| formula | theory | nearest-neighbour distance to Mo at the preferred adsorption site [Å] | perpendicular height over the clean surface's highest atom, in the most favorable site [Å] | net Bader charge at the lowest-energy adsorption site [e] | unsigned Hirshfeld spin moment of the adatom in its ground-state adsorption site [Bohr magnetons] |
|---|---|---|---|---|---|
| In/β-Mo2N(001) (single adatom, clean surface) | rev-vdW-DF2 | 2.90 | 1.69 | 0.00 | 0.00 |